Formula  Case  Theory  Remark  Result
parallel bilayer of CdI2-type ZnBr2 on SnSe2 sliding from AbC AbC to AbC BcA stacking  site order bottom to top, uppercase = anion, coherently strained layers  DFT-LDA  not checked against measurements  peak interlayer shear stress (AbC AbC start) 314 MPa
bilayer of GaSe-type Ga2SSe (S-Ga-Ga-Se from the bottom) on PtSe2 sliding from AbC AccA to AbC BaaB stacking  site order bottom to top, uppercase = anion, coherently strained layers  DFT-LDA  not checked against measurements  peak interlayer shear stress (out of AbC BaaB stacking) 457 MPa
antiparallel bilayer of GaSe-type AlSe on GaSe sliding from AbbA BaaB to AbbA CbbC stacking  site order bottom to top, uppercase = anion, coherently strained layers  r2SCAN+rVV10  not checked against measurements; the shear stress is rough  peak interlayer shear stress (out of AbbA BaaB stacking) 255 MPa
parallel bilayer of CdI2-type ZnBr2 on HfSe2 sliding from AbC AbC to AbC BcA stacking  site order bottom to top, uppercase = anion, coherently strained layers  DFT-LDA  not checked against measurements  peak interlayer shear stress (AbC AbC start) 362 MPa
a parallel bilayer of GaS sliding from AbbA BccB to AbbA CaaC stacking  under a vertical pressure of 4 GPa, sites lettered from the bottom, anions in capitals  r2SCAN+rVV10  not checked against measurements; the shear stress is rough  maximum shear stress along the interlayer sliding path 923 MPa
antiparallel bilayer of WSi2N4 on MoSi2N4 sliding from AbBcBbA BaAcAaB to AbBcBbA CbBaBbC stacking  site order bottom to top, uppercase = anion, coherently strained layers  rev-vdW-DF2  not checked against measurements  peak interlayer shear stress (out of AbBcBbA BaAcAaB stacking) 1104 MPa
bilayer of GaSe-type Ga2SeTe (Te-Ga-Ga-Se from the bottom) on ZrSe2 sliding from AbC AbbA to AbC BccB stacking  site order bottom to top, uppercase = anion, coherently strained layers  r2SCAN+rVV10  not checked against measurements; rough, as the gap is nearly or fully closed; the shear stress is rough  peak interlayer shear stress (out of AbC AbbA stacking) 354 MPa
bilayer of GaSe-type Ga2SSe (Se-Ga-Ga-S from the bottom) on GaSe sliding from AbbA BccB to AbbA CaaC stacking  site order bottom to top, uppercase = anion, coherently strained layers  r2SCAN+rVV10  not checked against measurements; the shear stress is rough  peak interlayer shear stress (out of AbbA CaaC stacking) 257 MPa
parallel bilayer WS2 on the sliding pathway with initial state AbA BcB and final state AbA CaC  -1% in-plane biaxial strain, sites labeled bottom to top, uppercase for anions and lowercase for cations  rev-vdW-DF2  not checked against measurements  maximum shear stress along the interlayer sliding path 483 MPa
bilayer of GaSe-type GaInS2 (S-In-Ga-S from the bottom) on GaSe sliding from AbbA BaaB to AbbA CbbC stacking  site order bottom to top, uppercase = anion, coherently strained layers  r2SCAN+rVV10  not checked against measurements; the shear stress is rough  peak interlayer shear stress (out of AbbA BaaB stacking) 299 MPa